DFT results

| Crystal | Symmetry | Theory | Remark | Result |
|---|---|---|---|---|
| RuFeTi$_{6}$ | I4/mmm, #139 | DFT-r2SCAN | metallic, and in good metals electrons carry most of the heat | bulk-to-shear modulus ratio 2.07; longitudinal speed of sound 6.18 km/s; transverse sound velocity 3.35 km/s; average sound velocity 3.74 km/s; θ$_{D}$ 447 K; κ$_{L}$,min 1.2 W m⁻¹ K⁻¹ |
| Zr$_{2}$CrLaN$_{4}$ | Cmcm, #63 | DFT-r2SCAN | - | average Bader volume of La 18.5 Å^3; average Bader volume of Cr 9.1 Å^3; average Bader volume of Zr 11.7 Å^3; average Bader volume of N 13.4 Å^3 |
| La3Sb2As | Immm | r2SCAN+rVV10 | - | electric field gradient V$_{zz}$ at Sb -0.54 ×10²¹ V/m²; Sb quadrupolar asymmetry parameter η$_{Q}$ 0.39; magnitude of e²qQ/h at the Sb site 7.11 MHz; highest zero-field quadrupole resonance frequency of the Sb nuclei 2.07 MHz; electric field gradient V$_{zz}$ at As 2.06 ×10²¹ V/m²; As quadrupolar asymmetry parameter η$_{Q}$ 0.23 |
| C10H16ClNO | P21 | r2SCAN + SOC | - | magnitude of the valence-band spin splitting 0.00 meV; spin-splitting energy ΔE (CB) 0.00 meV |
| USr$_{2}$Rb$_{3}$S$_{6}$ | C2/m, #12 | r2SCAN+rVV10 | - | electric field gradient V$_{zz}$ at Sr 3.36 ×10²¹ V/m²; Sr quadrupolar asymmetry parameter η$_{Q}$ 0.10; magnitude of e²qQ/h at the Sr site 24.8 MHz; highest zero-field quadrupole resonance frequency of the Sr nuclei 4.13 MHz |
| ordered W$_{0.75}$Mo$_{0.25}$Te$_{0.5}$Se$_{0.5}$S | P3m1, #156 | r2SCAN+rVV10 | - | n(Te 5p) per atom summed over filled states 4.1; DOS-weighted average of E − E$_{F}$ over occupied Te 5p states -3.65 eV; n(Se 4p) per atom summed over filled states 4.2; DOS-weighted average of E − E$_{F}$ over occupied Se 4p states -4.03 eV; n(S 3p) per atom summed over filled states 4.3; DOS-weighted average of E − E$_{F}$ over occupied S 3p states -4.70 eV |
| Nb$_{3}$Ti$_{3}$Sb$_{2}$ | Pmm2, #25 | DFT-r2SCAN | - | computed SOC-corrected band gap 0.00 eV |
| SnSr$_{2}$Se$_{4}$ | P2$_{1}$/m, #11 | DFT-HSE06 | - | computed bandgap 2.19 eV |
| PtFeBa$_{2}$O$_{6}$ | Fm$\bar{3}$m, #225 | r2SCAN+U | - | computed energy gap for the semiconducting spin direction 1.88 eV |
| Tl$_{3}$Br$_{7}$Cl | Cm, #8 | r2SCAN+rVV10 | - | average Bader volume of Tl 21.1 Å^3; average Bader volume of Br 36.8 Å^3; average Bader volume of Cl 29.6 Å^3 |
| Zn$_{6}$Sb | P4/mmm, #123 | DFT-r2SCAN | - | mean Bader charge on zinc atoms 0.06 e; mean Bader charge on antimony atoms -0.38 e |
| YCoPdSi2 | I-4m2 | DFT-r2SCAN | - | n(Si 3p) per atom summed over filled states 3.0; DOS-weighted average of E − E$_{F}$ over occupied Si 3p states -3.68 eV |
| Zr3Pd2In3 | P-62m | DFT-r2SCAN | - | Zr–Pd nearest-neighbor distance 2.82 Å; Pd–In nearest-neighbor distance 2.93 Å |
| NiErGe | Pnma, #62 | DFT-r2SCAN | - | ε′(633 nm) 2.6; absorptive part ε$_{2}$ of the complex permittivity for 633 nm light 16 |
| WTiZnO$_{6}$ | P$\bar{3}$1c, #163 | DFT-r2SCAN | - | m$_{h}$ (∥ ab) 2.7 m_e; m$_{h}$* along c 0.88 m_e |
| In$_{2}$MnCuTe$_{4}$ | I$\bar{4}$2m, #121 | r2SCAN+rVV10 | - | n(Cu 3d) per atom summed over filled states 9.8; DOS-weighted average of E − E$_{F}$ over occupied Cu 3d states -3.09 eV; n(Mn 3d) per atom summed over filled states 5.4; DOS-weighted average of E − E$_{F}$ over occupied Mn 3d states -4.03 eV; n(In 5s) per atom summed over filled states 1.3; DOS-weighted average of E − E$_{F}$ over occupied In 5s states -6.36 eV |